Computed values

At the r2SCAN+rVV10 level, La₆Sb₃AsS₂ [No. 12] shows an ε_2^inter(0.5 eV) of 2.0, an ε_2^inter(0.75 eV) of 1.8, an ε_2^inter(1 eV) of 1.4, an ε_2^inter(1.25 eV) of 2.0, an ε_2^inter(1.5 eV) of 4.3 and an ε_2^inter(2 eV) of 6.6.